Calculations on a free-standing 0.94 nm diameter [110] nanowire of NiAl (space group Pm-3m) (24 atoms per repeat, as Al12Ni12) with RPBE on rescaled r2SCAN geometries yield a Fermi-level DOS per atom of 0.569 states/(eV atom).
Calculations on Hf0.5Zr0.5O2 (Pca2₁) doped with Sn at 6.25% of the cation sublattice (σ = 0, one Hf15Zr15Sn2O64 SQS supercell, coherent polarization reversal with polar/spacer layer exchange) with PBEsol (remark: the same calculation in r2SCAN+rVV10 missed its lab check; another path to the same state is lower; real films switch at far lower fields) yield a forward intrinsic coercive field (maximum-slope estimate from the switching path) of 13.3 MV/cm and an intrinsic coercive field for backward switching, from the steepest slope of the energy path of 13.7 MV/cm.
Calculations on the H_i-F_O associate in sinoite (Si2N2O) (lowest formation energy configuration for each q) with DD-r2SCAN (remark: not checked against measurements) yield a lowest eigenvalue of the elastic dipole tensor in charge state -2, with the Fermi level at the VBM (positive for lattice expansion) of -7.1 eV, a P2 (principal elastic dipole components ordered P1 ≤ P2 ≤ P3, positive = expansive), q = -2, EF = E_VBM of 5.6 eV and a largest principal elastic dipole component, q = -2, Fermi level referenced to and set at the VBM (positive sign for lattice dilation) of 10.5 eV.
With PBEsol on rescaled r2SCAN geometries, we obtain for a freestanding nanowire (growth direction [001], diameter 0.48 nm) of nickel silicide Ni2Si (space group Pnma) (wire stoichiometry Ni8Si4, 12 atoms in the 1D unit cell) (remark: functionals differ widely on its moments; its moments gain little, and may vanish with more k-points) a Fermi-level DOS per atom of 0.652 states/(eV atom).
Calculations on the reaction H2* → 2 H* on Mo(110) precovered with 7.1 F per nm² (1.12 nm² cell) with harmonic transition-state theory on r2SCAN+rVV10//rev-vdW-DF2 (remark: the same calculation in rev-vdW-DF2 missed its lab check on clean surfaces' barriers; the saddle has no imaginary mode on a rigid slab; the saddle is mainly another motion than the bond's breaking) yield a log₁₀(k_−1/s⁻¹), reverse step, per site with θ = 1 for each reacting adsorbate, T = 300 °C of 5.0 and a decadic logarithm of the reactive sticking coefficient at 300 °C in the absence of blocking by the layer of -0.7.
Calculations on H2 adsorbed on a-Al2O3 (7.2 OH/nm²) bearing O-WCl4* from O-H* + WCl5 → O-WCl4* + HCl (surface cell area 1.11 nm², p = 10 Pa) with transition-state theory on ωB97M-V//r2SCAN+rVV10 (remark: not checked against measurements; one patch of a glass that a learned potential made; the precursor's own reaction is doubtful; the slab has a lower form) yield a base-10 logarithm of the equilibrium fractional coverage of the intact adsorbate at 250 °C, without reactions of -9.2.
With PBE0-D3(BJ), we obtain for gaseous AuCl(PH3) a central-atom-to-ligand Au-Cl distance of 2.249 angstrom, a central-atom-to-ligand Au-P distance of 2.207 angstrom, a q_IAO of the central Au of 0.34 e and a net Bader charge on the Au center of 0.12 e.
Calculations on the point defect Co_Be in wurtzite BeO (space group P63mc) with DD-RSH-CAM (remark: less sure for a partly filled d or f shell; a charge may not be stable; the host's gap may be too wide; this method missed its lab check) yield a (-3/-2) level relative to the valence band maximum of 11.65 eV and a (-3/-2) level's depth below the conduction band minimum of 0.02 eV.
Calculations on monoclinic P21/c HfO2 (under no external stress) with HSE06 (remark: not checked against measurements) yield an ε∞ (mean) of 4.27.
Calculations on CH2CHCHCH2 adsorbed on Al-terminated θ-CuAl2(001) with detailed balance with unit sticking on optB88-vdW//rev-vdW-DF2 (remark: the same calculation in rev-vdW-DF2 missed its lab check on binding energies) yield a log10 k_des(200 °C) in s⁻¹ of -1.4, a log10 k_des(300 °C) in s⁻¹ of 2.1 and a log10 k_des(400 °C) in s⁻¹ of 4.6.
With r2SCAN+rVV10//rev-vdW-DF2, we obtain for *Mo(NH2)(CO) → *Mo(NH2) + *CO on β-Mo2N(001) (Mo/N-terminated) (remark: this method puts whole depositions too far uphill) a ΔE_rxn (species adsorbed separately) of 0.43 eV.
Calculations on one H2O molecule incorporated in a-InGaZnO4 (intact or as two OH groups) (at a site beside a void where it rests at charge 0 as two hydroxyls, with O bonded to Zn at 2.01 Å, Zn at 2.06 Å, In at 2.20 Å, and O bonded to Ga at 2.02 Å, In at 2.12 Å, Fermi level at the conduction band minimum, against water vapour) with HISS (remark: a learned potential made the glass; not checked against measurements, and a related check on crystals missed; without dispersion; one site in one model) yield an E_form, charge state 0 of -0.85 eV.